- bare Ru(0001), bis(ethylcyclopentadienyl)ruthenium adsorbed on a full inhibitor layer of (dimethylamino)trimethylsilane (bound by SiMe3(NMe2) → SiC5H14N* + ½ H2; 1.9 per nm²), 1.57 nm² cell, gas at 10 Pa: transition-state theory on rev-vdW-DF2//r2SCAN+rVV10 (remark: not checked against measurements; with estimated vibrations) log10 of the equilibrium fractional coverage by the intact molecule, ignoring reactions (250 °C) -9.8
- clean (110) surface of tungsten, bis(ethylcyclopentadienyl)ruthenium adsorbed on a full inhibitor layer of aniline (bound by aniline → C6H6N* + ½ H2; 2.0 per nm²), less one molecule per cell,, 1.48 nm² periodic slab, gas held at 10 Pa: transition-state theory on rev-vdW-DF2//r2SCAN+rVV10 (remark: not checked against measurements; with estimated vibrations) log10 of the equilibrium fractional coverage by the intact molecule, ignoring reactions (250 °C) 0.0
- a-Al2O3 slab with 7.2 surface OH per nm², tetrakis(dimethylamido)hafnium adsorbed on a full inhibitor layer of aniline (bound by aniline + OH* → C6H6N* + H2O; 4.5 per nm²), less one molecule per cell,, 1.11 nm² periodic slab, gas held at 10 Pa: transition-state theory on optB88-vdW//r2SCAN+rVV10 (remark: not checked against measurements; one patch of a glass that a learned potential made; the slab has a lower form; with estimated vibrations) log10 of the equilibrium fractional coverage by the intact molecule, ignoring reactions (250 °C) -6.5
- amorphous SiO2 with 4.1 OH per nm², MoCl5 adsorbed on a full inhibitor layer of HCOOH (bound by HCOOH + OH* → CHO2* + H2O; 4.1 per nm²), less one molecule per cell,, 1.45 nm² cell, gas at 10 Pa: transition-state theory on HSE06-D3(BJ)//r2SCAN+rVV10 (remark: not checked against measurements; one patch of a glass that a learned potential made; the slab has a lower form; with estimated vibrations) log10 of the equilibrium fractional coverage by the intact molecule, ignoring reactions (400 °C) -6.5
- amorphous WO3 with 4.1 OH per nm² (a model of tungsten's native oxide), RuO4 adsorbed, 1.46 nm² cell, gas at 10 Pa: transition-state theory on optB88-vdW//r2SCAN+rVV10 (remark: not checked against measurements; one patch of a glass that a learned potential made) log10 of the equilibrium fractional coverage by the intact molecule, ignoring reactions (250 °C) -5.9
- clean (110) surface of molybdenum, tricarbonyl(cycloheptatriene)molybdenum adsorbed on a full inhibitor layer of (dimethylamino)trimethylsilane (bound by SiMe3(NMe2) → SiC5H14N* + ½ H2; 2.0 per nm²), less one molecule per cell,, 1.54 nm² periodic slab, gas held at 10 Pa: transition-state theory on optB88-vdW//r2SCAN+rVV10 (remark: not checked against measurements; the adsorbed molecule has taken so much charge that it has all but reacted; with estimated vibrations) log10 of the equilibrium fractional coverage by the intact molecule, ignoring reactions (250 °C) 0.0
- bare TiN(100), bis(cyclopentadienyl)dihydridomolybdenum adsorbed on a full inhibitor layer of acetylacetone (enol) (bound by Hacac → C5H7O2* + ½ H2; 3.4 per nm²), 1.78 nm² cell, gas at 10 Pa: transition-state theory on r2SCAN+rVV10 (remark: not checked against measurements; with estimated vibrations) log10 of the equilibrium fractional coverage by the intact molecule, ignoring reactions (250 °C) -8.5
- a-HfO2 slab with 6.7 surface OH per nm², benzoic acid adsorbed, 1.19 nm² periodic slab, gas held at 10 Pa: transition-state theory on ωB97M-V//r2SCAN+rVV10 (remark: not checked against measurements; one patch of a glass that a learned potential made) log10 of the equilibrium fractional coverage by the intact molecule, ignoring reactions (250 °C) 0.0